At the PBEsol on r2SCAN+rVV10 geometries level, BaTiO3 in the perovskite structure with 6 Ca and 6 Zr substituting for Ba and Ti, respectively, per 8 f.u. (Cc (No. 9), one stress-free SQS cell, pseudocubic setting with a ≤ b ≤ c) (remark: not checked against measurements) shows an avg. O Born effective charge (BEC, aa component) of -2.81 e, an average O Born charge Z* parallel to b of -2.81 e and an avg. O Born effective charge (BEC, cc component) of -2.75 e.
At the r2SCAN+rVV10 level, the ligand transfer F* + Al(CH3)3 → CH3* + AlF(CH3)2, which hands CH3 to a top In atom (originally bonded to 3 O and 3 F; already with 2 CH3 in place of as many F; already 2.7 Å from its original site) on fluorine-terminated bixbyite-type In2O3(111) with a F surface density of 3.4 nm⁻² (1.78 nm² surface cell) (remark: this method missed its lab check on barriers; a higher saddle may lie on the way; other bonds change too) shows an energy barrier of the back reaction from the adsorbed products of 2.37 eV.
According to harmonic transition-state theory on rev-vdW-DF2, the reaction N2H4* → 2 NH2* on Mo(110) precovered with 4.5 N(CH3)2 per nm² (1.12 nm² cell) (remark: this method missed its lab check on clean surfaces' barriers; the layer rearranges into a higher form than its reference, and a lower one may exist; the barrier may be too high, as the path starts above the reactants' lowest state) has a lg(k_fwd/s⁻¹) at 200 °C of 4.3, a lg(k_fwd/s⁻¹) at 300 °C of 5.7, a lg(k_fwd/s⁻¹) at 400 °C of 6.7 and a log10(k_rev/s⁻¹) at 300 °C, per site at unit coverages of -19.5.
According to binary-encounter-Bethe (BEB) theory on G0W0 levels//ωB97X-D3(BJ), gaseous InMe(NH2)2 (name: diamido(methyl)indium) (remark: this method missed its lab check) has a maximum total electron ionization cross section σ_max of 13.7 Å².
At the HSE06 level, Ag at the Si position in 3C-SiC (F-43m) (3C polytype, charge -2, spin 1/2, about C3v symmetry, nucleus: C with 4 Si at 1.87 to 1.90 Å, 6.4 Å from the atom with the most spin, mean of 3 alike) shows an A(¹³C) principal value (smallest in magnitude) of 7.29 MHz, an intermediate-magnitude principal value of the ¹³C hyperfine tensor of 7.33 MHz, a largest-magnitude principal value of the ¹³C hyperfine tensor of 11.2 MHz and a core contribution to A_iso(¹³C) of -1.24 MHz.
At the HSE06 level, Cd at the Ga position paired with Sc at the Ga position in hexagonal GaN (charge 0, spin 1/2, about Cs symmetry, nucleus: N with 2 Ga at 1.89 Å, 1 Sc at 2.04 Å and 1 Cd at 2.14 Å, 3.49 Å from the atom with the most spin) shows a ¹⁴N isotropic hyperfine coupling constant of 1.56 MHz, a nitrogen-14 anisotropic hyperfine parameter (A∥ − a)/2 of 3.51 MHz, a ¹⁴N nuclear quadrupole coupling constant of -1.38 MHz, an EFG asymmetry parameter η of 0.22, an integrated spin magnetization in the atom's Voronoi volume of 0.065 electrons and a l = 0 projected spin population in the atom's PAW sphere of 0.001 electrons.
At the PBEsol ΔSCF on r2SCAN geometries level, Re at the Mo position paired with a Mo monovacancy in 2H-MoS2 (P63/mmc) (2H polytype, at the measured lattice, charge -1, atom: S with 2 Mo at 2.34 to 2.38 Å, 2.5 Å from the defect) (remark: such values missed their lab check, which had only other elements) shows a ΔE_B(S 2p) relative to the perfect crystal of -1.46 eV.
At the HISS level, interstitial O near the interface of amorphous SiO2 on amorphous InGaZnO4 (1.8 Å into the amorphous InGaZnO4 from interface 1, bonded to 1 In + 1 Si + 1 Zn at charge +2, bonded to 1 In + 1 Si + 1 Zn at charge -2) (remark: one site in one model; the defect moves or rebonds away from this site; not converged with the cell's size; its depth differs with its charge; the same calculation in HSE06 missed its lab check) shows a U_eff (q = +1) of 0.86 eV.